a free-standing (0001) film of 8 cation layers cut from α (corundum, R-3c) Ga2O3, indexed on a 5.0 × 5.0 × 13.4 Å cell, bare | r2SCAN+rVV10 (remark: not checked against measurements) | surface stress f along the 4.99 Å cell axis (f > 0 for tension): -2.99 N/m | surface stress σ<sub>s</sub> perpendicular to the 4.99 Å cell vector (negative if compressive): -2.98 N/m | unsigned shear surface stress along the cell's 4.99 Å side: 0.00 N/m
amorphous indium zinc oxide (2:1 In:Zn) with one O replaced by F, on the site of a host O formerly bound to In (2.13 Å), In (2.17 Å), In (2.18 Å) and In (2.24 Å) | HSE06 (relaxed in HSE06) (remark: a learned potential made the glass; not checked against measurements; one site in one model; includes a lasting rearrangement of the glass; the glass itself moved as HSE06 relaxed it) | charge-state transition level (+/-) under the CBM: -1.47 eV